First-principles data

[r2SCAN on r2SCAN+rVV10 geometries] Mn_Al at the 180° domain wall parallel to (10-10) in hexagonal wurtzite AlN, the zigzag inversion boundary IDB*, charge -1, one defect per 93 Å² of wall, wall moving held flat (remark: not checked against measurements; uncorrected for its images' field, which can attract the wall): activation energy of the single wall step that crosses the defect, taken in the easier direction = 3.058 eV, migration barrier for the domain-wall step through the defect, harder direction = 3.287 eV, ΔE_barrier for the DW to pass the defect, overall, easier direction = 3.279 eV, highest overall energy barrier for domain-wall motion past the defect in the harder direction = 3.290 eV
[PBEsol on r2SCAN+rVV10 geometries] Y_Al at the 180° domain wall parallel to (10-10) in hexagonal wurtzite AlN, the zigzag inversion boundary IDB*, charge 0, one defect per 93 Å² of wall, wall moving held flat (remark: not checked against measurements): activation energy of the single wall step that crosses the defect, taken in the easier direction = 2.966 eV, migration barrier for the domain-wall step through the defect, harder direction = 3.110 eV, ΔE_barrier for the DW to pass the defect, overall, easier direction = 3.033 eV, highest overall energy barrier for domain-wall motion past the defect in the harder direction = 3.110 eV, pristine-wall migration barrier for the same area of wall = 2.868 eV